| crystal | space group | system | theory | remark | result |
|---|---|---|---|---|---|
| Co2NiCuAl4 | P4/mmm | neutral H_i, 32-atom host supercell | PBEsol | - | maximum displacement of a host atom from its unrelaxed position 0.126 angstrom |
| IrCoCuAl | - | (110)-cut slab, thickness ≈ 8 Å, Ru substituted for the outermost Al | r2SCAN | doubtful: the cell isn't fully relaxed | vacuum work function 5.06 eV |
| SnGe3Si10 | Cm | - | GFN1-xTB (tight binding) | - | calculated energy separation between the highest filled and lowest empty states 0.128 eV |
| Y3FeAg (010) surface | P2_1/m | 7.6 Å thick layer | PBEsol | - | average DOS within approximately ±0.2 eV of the Fermi level 1.030 states/eV per atom |
| Y4CSn2 | I4/mmm | neutral V_Y (10-fold site), relative to the pure elements, supercell of 35 atoms | r2SCAN+D3(BJ) | - | formation energy E_f 3.99 eV |
| ordered Ba0.5Sr0.5Te (11-20) surface | R3m | 11.7 Å thick layer | r2SCAN+D4 | - | E_surf 0.60 J/m² |
| Hf4ZnInC2 | P-6m2 | - | r2SCAN | - | volume 17.0 Å³/atom |
| RhPtPd6 | P4/mmm | neutral V_Pd (next to 8 Pd and 4 Pt), 32-atom host supercell | r2SCAN | - | average outward breathing displacement of the defect's nearest neighbours -0.049 angstrom; maximum displacement of a host atom from its unrelaxed position 0.062 angstrom |
| Fe2NiPt4In | Fmmm | - | PBEsol | - | magnetization M 0.94 μ_B/atom |
| fluorite-type PtSn2 | - | Be_Pt, on 1 of 8 sublattice sites | r2SCAN+SOC | - | average DOS within approximately ±0.4 eV of the Fermi level 0.337 states/eV per atom |
| NaRhSe2 | R-3m | - | vdW-DF2 | - | calculated width of the largest electronic gap close to E_F 0.609 eV; calculated energy separation between the highest filled and lowest empty states 0.609 eV |
| ZrAuZn2 | Cmcm | - | HSEsol | - | average DOS within approximately ±0.4 eV of the Fermi level 0.369 states/eV per atom |
| ullmannite-type IrBiSe (001) surface | - | 12.6 Å thick layer | HSE12s+SOC | - | conduction band minimum below the vacuum level 4.24 eV |
| IrRhPd | P-3m1 | - | PET-OMAD-S (machine-learned potential) | - | E_form 0.01 eV/atom |
| Mo3B2 | P4/mbm | - | r2SCAN+rVV10 | - | average DOS within approximately ±0.4 eV of the Fermi level 0.483 states/eV per atom |
| Ti2NbMoSe8 | P1 | S_Se (site 1 of 4), on 1 of 32 sublattice sites | rVV10 | - | substitution energy E_sub -0.55 eV |
| Ti2IrGe2 | C2/m | - | MS1 | - | average DOS within approximately ±0.4 eV of the Fermi level 0.584 states/eV per atom |
| Cu7Al3 (110) surface | C2/m | 14.3 Å thick layer | HSE06 | doubtful: the cells may differ in a second way, such as a distortion that only some of them made, so their differences needn't come from the stated change | vacuum work function 4.54 eV |
| ScMn3Ni6Cu6 | R3 | - | r2SCAN | - | E_form -0.08 eV/atom |
| TiPt3Si3Ge | Pm | neutral V_Si (next to 5 Pt, 2 Si and 1 Ti), 32-atom host supercell | r2SCAN | - | average outward breathing displacement of the defect's nearest neighbours -0.047 angstrom; maximum displacement of a host atom from its unrelaxed position 0.384 angstrom |
| Cd2SnS2Se | P3m1 | neutral Se_S (next to 6 Cd), 24-atom host supercell | HSE06 | - | calculated width of the largest electronic gap close to E_F 0.344 eV; calculated energy separation between the highest filled and lowest empty states 0.344 eV |
| V13Pd3 | Amm2 | - | HSE06 | - | average DOS within approximately ±0.4 eV of the Fermi level 0.729 states/eV per atom |
| ordered Sn0.5Ge0.5 (10-10) surface | P6_3mc | hydrogen-terminated film, 7.5 Å thick | HSE12s | doubtful: this k-mesh is coarse for a metal | VBM depth below vacuum 4.88 eV |
| Au5Ag3In6Sn2 | Pmm2 | neutral Sn-on-In antisite (site 1 of 4), 32-atom cell, from the pure elements | PBEsol | - | formation energy E_f -0.06 eV |